DFT results

[ωB97M-V/SMD//B3LYP-D4] aqueous-phase scission of the zirconium–oxygen bond in Zr(OH)3-OZr(OH)3 (a molecular model for ZrO2) by H3PO4, 3 further explicit waters, etchant at 1 mol/L, an alternative to the lowest path found, a path on which the metal first binds the new group (remark: this method missed its lab check; rough, as a constrained structure stands in for a saddle; the metal has fewer neighbors than in many solids, so may react far more easily than its film; the metal may hold too few waters; ωB97M-V's barriers on metals are below measured ones; forms with a further bridge, which can be much lower, were left out): largest free energy barrier at 25 °C measured from the reactants or any preceding minimum = 75.4 kJ/mol
[r2SCAN with HSE06 band edges] rhombohedral aluminum fluoride, B substitutional on Al (B_Al), in the growth that favours it most, with chemical potentials relative to the elements of 0 eV for B and -3.5 eV for Al (remark: not checked against measurements): E_form at the VBM (q = 0) = 3.09 eV, E_form at the VBM (q = -1) = 12.41 eV, ΔH_f (E_F = E_VBM + E_g/2) = 3.09 eV
[DD-RSH-CAM] GaAl7N8 (Cm), Zr on Ga's site, an ordered alloy (remark: less sure for a partly filled d or f shell; a lower state may be missing; this method missed its lab check): donor level (+1/0) above E_v = 5.14 eV, donor level (+1/0) below E_c = 0.85 eV, acceptor level (0/-1) above E_v = 5.81 eV, acceptor level (0/-1) below E_c = 0.18 eV
[r2SCAN+rVV10] clean Si(001)-2×1, strained by −3.0% in its plane, with its top layer of Bi, reaction 2 Bi (top layer) → Bi2(g) + a dimer vacancy (desorption of a group V dimer) at the two atoms of one dimer (bare Bi and bare Bi), 2.22 nm² cell (remark: for the first to leave a perfect terrace): ZPE correction to the reaction energy, with separated products as the final state = -0.05 eV
[r2SCAN ΔSCF on HSE06 geometries] SiO2 on the (0001) and (000-1) surfaces of 4H-SiC, added F atom (bonded to 1 Si at 1.59 Å; 0.7 Å into the amorphous SiO2 from the interface at the Si face (0001) of 4H-SiC) at a Si dangling bond (backed by three C) with added F (charge 0; 0.1 Å into the 4H-SiC from the interface at the Si face (0001) of 4H-SiC) in a stack (remark: atoms' shifts narrowly missed their lab check; one small model of the interface): XPS binding energy of F 1s with respect to the valence band edge of 4H-SiC, calibrated to a single experimental line = 684.56 eV
[HSE06] beta-Ga2O3 (C2/m), C on O's site next to a vacancy of O, in its lowest form at each charge (remark: not checked against measurements): minimum eigenvalue of the elastic dipole tensor P(q = +2), electron chemical potential at the VBM (positive for a defect that expands the host) = -1.0 eV, intermediate principal double-force moment of the defect (elastic dipole, positive = expansive), charge +2, Fermi level at the top of the valence band = 10.0 eV, maximum principal elastic dipole, charge +2, E_F − E_VBM = 0 (positive for expansion) = 15.0 eV
[PBEsol] Hf0.25Zr0.75O2 in the monoclinic P21/c phase, stress-free, one quasi-random Zr24Hf8O64 cell: smallest pseudocubic lattice constant = 5.120 Å, length of the middle pseudocubic axis = 5.202 Å, length of the longest pseudocubic cell edge = 5.289 Å
[HSE06] anatase titanium dioxide (I41/amd), Re substitutional on Ti (Re_Ti): zero-phonon energy for hole capture at a centre of charge +2 = 2.36 eV, E_rel (h⁺ capture at q = +2) = 0.99 eV, mean phonon energy ħω for hole capture at q = +2 = 81 meV, lower limit of the Huang-Rhys parameter for hole capture at q = +2 = 12.1, classical energy barrier for hole capture by multiphonon emission at charge +2 = 0.48 eV, peak emission energy E_em for hole capture at charge +2 (if radiative) = 1.38 eV
[RPBE//rev-vdW-DF2] surface step Si2H6* + F* ⟶ SiH3SiH2* + HF* on TaSi2(10-12) terminated by Si (remark: not checked against measurements; an adsorbate has partly split): surface reaction energy ΔE, each adsorbate in its own cell = 0.82 eV
[PBEsol ΔSCF on r2SCAN+rVV10 geometries] bare C54-TiSi2(001), Xe atom (bonded to Ti of the surface) of reacted XeF2 (split into Xe (on Ti) and 2 × F (on Ti)), coverage 0.64 per nm² (remark: not checked against measurements; the thin slab distorts; the surface is metastable, as it has a lower form; other products may be lower): Xe 3d5/2 CLS relative to Xe coordinated to 2 F in an isolated XeF2 molecule, with the pre-adsorption surface work function added = -4.66 eV
[r2SCAN ΔSCF on r2SCAN+rVV10 geometries] bare (100) face of TiN, Hf atom (in Cl3Hf; bonded to 3 Cl, and to N of the surface) of the adsorbed product of the step HfCl4 → HfCl3* + Cl*, coverage 0.86 per nm² (remark: its lab check passed, but had no case like this; the program warned about the relaxation's electronic state; its calibration, in a metal, may not carry over; the product may have lower forms; less sure for a transition metal in a compound): Hf 4f7/2 core-level binding energy (CLBE, Fermi-level reference, aligned to one measured peak) = 15.93 eV
[B2GP-PLYP-D3(BJ)//ωB97X-D3(BJ)] gaseous ReO3(OH), name: hydroxotrioxorhenium (remark: not checked against measurements; spin-contaminated): first vertical ionization energy = 12.44 eV
[r2SCAN+rVV10] methylated amorphous SiO2 (a model of SiOCH), with 2.8 Si-CH3 and 1.4 OH per nm², (2,4-dimethylpentadienyl)(ethylcyclopentadienyl)ruthenium adsorbed, 1.45 nm² cell (remark: one patch of a glass that a learned potential made; the slab may have a lower form): shortest distance from the molecule's Ru to the surface's H = 2.49 Å, Bader charge of the adsorbate = 0.07 e
[PBEsol] anatase-phase TiO2 with 1 Zn substituted for Ti and 2 H inserted interstitially in a cell of 8 formula units, lowest arrangement found, stress-free, space group P1, the ideal anatase cell's axes a ≤ b, single domain at 0 K and fixed strain (remark: the same calculation in r2SCAN+rVV10 missed its lab check): static relative permittivity ε_r (lowest principal value) = 23.4, middle eigenvalue of ε_static = 64.7, ε_static (largest eigenvalue) = 72.1
[ωB97X-D3(BJ)] gas-phase oxidative addition RhCp + H2 → RhH2Cp: Hirshfeld charge q_Rh in reactant 1 = 0.23 e, H-H bond length (reacting bond, second reactant) = 0.76 Å, Mayer bond order of the reacting H–H bond in the second reactant = 1.00
[r2SCAN + Boltzmann transport with a constant mean free path] orthorhombic LuNiB4 (Pbam), r2SCAN structure, axes c < a < b (remark: this method missed its lab check; the mean Hall coefficient's sign depends on the scattering that is assumed; the bands' parts of the mean Hall coefficient nearly cancel, so unequal scattering could change even its sign; so anisotropic that a polycrystal's value can lie far from the mean): ordinary Hall coefficient for B ∥ a and ω_cτ ≪ 1 at 295 K (R_H < 0 for electrons) = -3.51 ×10⁻¹⁰ m³/C, ordinary R_H at 295 K (H ∥ b, low-field limit, negative if electron-like) = -3.68 ×10⁻¹⁰ m³/C, low-field ordinary Hall coeff. (295 K, B ∥ c, n-type negative) = 4.18 ×10⁻¹⁰ m³/C, direction-averaged ordinary low-field Hall coefficient R_H at 295 K (negative for electrons) = -1.00 ×10⁻¹⁰ m³/C
[HSE06-D3//r2SCAN+rVV10] Si2Cl6 on clean amorphous InGaZnO4, coverage 0.86 per nm², reacted: split into Si2Cl5 (on O and Zn) and Cl (on Ga), 1 Si-Cl bond opened (remark: not checked against measurements; one small patch, and a learned potential made the glass; other products may be lower): E_ads for reactive adsorption from the gas phase (negative if exothermic) = -3.58 eV
[ωB97M-V/C-PCM//B3LYP-D4] breaking of the Ge-Si bond in a cluster model of SiGe, GeH2(SiH3)-SiH3, on reaction with NH2O⁻ in the aqueous phase, 3 further explicit waters, etchant at 1 mol/L, direct path with no adduct (remark: this method missed its lab check; no saddle was found, so a constrained structure stands in for it): free energy ΔG at 25 °C of the first activated complex, in which Ge-O forms as Ge-Si breaks, taking the separated reactants as zero = 106.5 kJ/mol
[DLPNO-CCSD(T)/CBS//B3LYP-D4 plus ωB97M-V/SMD solvation with no outer waters] [Cu(H2O)4]⁺(aq) + C3H4N2(aq) ⇌ [Cu(C3H4N2)(H2O)3]⁺(aq) + H2O, ligand, in any protonation state: pyrazole (remark: the same calculation in ωB97M-V/SMD missed its lab check; the method's mean absolute error on like measurements is 9.5 log units): log10 K_assoc at T = 25 °C = 6.3
[HSE06 ΔSCF on r2SCAN+rVV10 geometries] hydroxylated monoclinic HfO2(-111) surface (2.3 terminal OH/nm², 2.3 bridging OH/nm²), surface Hf atom (bonded to 6 O; 1.5 Å below the adsorbate-free surface's top heavy atom) beside the adsorbed product of the step O-H* + (O)2Hf(C5H5)(NMe2)* → (O)3Hf(C5H5)* + HNMe2 (earlier: HfCp(NMe2)3 binds at O-H and loses NMe2 as HNMe2, then the grafted group loses NMe2 as HNMe2 to another O-H), coverage 0.76 per nm² (remark: its lab check passed, but had no case like this; its calibration, in a metal, may not carry over; the product may have lower forms; less sure for a transition metal in a compound): E_B(Hf 4f7/2) (adsorbate-free surface E_vac = 0, calibrated to one experimental line) = 21.76 eV
[r2SCAN with half a core hole] amorphous In-Ga-Zn oxide (In:Ga:Zn = 2:1:2), random O atom, defect-free (remark: such values missed their lab check; a learned potential made the glass): mean E_onset at the O K edge (5 sites bonded to 2 In + 2 Zn, threshold 0.25 Mb, broadening 1 eV, calibrated to expt. ZnO peak) = 531.72 eV, mean E_onset at the O K edge (4 sites bonded to 3 In + 1 Zn, threshold 0.25 Mb, broadening 1 eV, calibrated to expt. ZnO peak) = 531.39 eV, onset energy E_onset of the O K absorption edge at 0.25 Mb (average of the 4 sites with a first coordination shell of 1 In, 1 Ga and 1 Zn, 1 eV broadening, calibrated against the measured ZnO peak) = 531.92 eV, center of gravity of the O K-edge absorption from 528 to 548 eV (mean of 32 sites, 1 eV broadening, energy scale calibrated to the measured ZnO peak) = 538.71 eV, center of gravity of the O K-edge absorption spectrum between 528 and 548 eV (broadened by 1 eV, calibrated against the measured peak of ZnO, lowest of 32 sites) = 538.08 eV, spectral centre of mass of the O K-edge absorption (528 to 548 eV, 1 eV smearing, calibrated using the measured peak of ZnO, maximum among 32 sites) = 539.42 eV
[TASK on r2SCAN geometries] F-43m 3C-SiC with 0.926% P occupancy of the C site (4.5×10²⁰ cm⁻³), periodic array of neutral dopants, at the undoped r2SCAN lattice, no spin-orbit coupling (remark: not checked against measurements): E_F − E_C (undoped host with the same number of electrons in jellium) = 0.325 eV
[a mean-field microkinetic model on RPBE//rev-vdW-DF2 (worse than guessing on published processes)] thermal ALD of Al3Sc on Al/Sc-terminated Al3Sc(111) from ScBr3, then Al(C2H5)3, doses: 10 Pa for 2 s then 100 Pa for 10 s, with 5 s purges (remark: this model missed its lab check; no growth of Al3Sc; that may be false, as this functional puts deposition too far uphill): net growth per cycle of aluminum at a deposition temperature of 100 °C = 0.00 atoms/nm², net growth per cycle of scandium at a deposition temperature of 100 °C = 0.00 atoms/nm²
[LDA] 6.25 cat.% Si-doped ZrO2 in the antipolar o-phase (Pbca) with the dopant atoms progressively filling adjoining cation layers perpendicular to the b direction of the ferroelectric cell, stress-free, Zr30Si2O64 cell (remark: not checked against measurements): smallest pseudocubic lattice constant = 4.973 Å, length of the middle pseudocubic axis = 5.021 Å, length of the longest pseudocubic cell edge = 5.173 Å